Q: What does r2SCAN+rVV10 give for the etch step (*O)SiF3 + HCl(g) → *OH + SiClF3(g) (HCl breaking the last Si-O back bond; once the site has reacted with 1 HF) on hydroxylated α-quartz SiO$_2$(0001) with 9.7 geminal silanols per nm² (1.44 nm² supercell)?
A: The length of the new O-H bond in the product is 0.98 Å.